Calculated properties

Within PBE, the 1T-palladium ditelluride (101̄0) surface (14.1 Å thick layer) is found to have a workfunction of 4.78 eV. A sheet of HfSTe in P3m1 (1 layer) was studied in LDA+SOC, where its workfunction equals 5.00 eV. Within PBE+D3(BJ), the LaAlTe₃ (100) surface in I4̄m2, #119 (6.6 Å thick layer) is found to have a workfunction of 3.93 eV. The (001) surface of rock-salt HfN in Fm-3m (4.5 Å film) was studied in PW91, where its workfunction equals 2.88 eV. Experimentally, HfN (Fm-3m) has a work function of 3.7 eV. the AuCu3-type ScIn₃ (111) surface (7.7 Å thick layer) was studied in PW91, where its workfunction equals 3.79 eV. A film with its surfaces parallel to the (110) planes of WGeSi (approx. thickness 14 Å, Pt instead of the outermost Ge) was studied in PBE, where its workfunction equals 4.97 eV. Within PBE, the Si₃C (112̄0) surface in R3m, #160 (6.8 Å thick layer) is found to have a workfunction of 4.75 eV. the NiPt (100) surface in C2/m, #12 (13.1 Å thick layer) was studied in PBE, where its workfunction equals 5.40 eV. Within PW91, the VMoN₂ (101̄0) surface in P3̄m1, #164 (9.7 Å thick layer) is found to have a workfunction of 4.39 eV. The (110) surface of inverse Heusler Mn2CoAl in F-43m (6.0 Å film) was studied in SCAN (remark: doubtful), where its workfunction equals 4.60 eV. Within rev-vdW-DF2, a two-dimensional structure of Ta₂PdS₆ in C2/m, #12 (2L) is found to have a workfunction of 5.68 eV. Within PBE, the (110) surface of rock-salt MnO in Fm-3m (7.9 Å film) (remark: not the ground state) is found to have a workfunction of 3.38 eV.